Simulation summary

Task: estimate the HSE06 (relaxed in HSE06) result for H_i in low-density a-InGaZnO4 (ρ = 4.75 g/cm³) (number of atoms: 168, sample index: 1, Fermi level: CBM, reference: ½H2) (remark: a learned potential made the glass; the activation energy is too high, to judge by measurements).
Answer: E_form,min + E_mig (long-range), charge +1 0.50 eV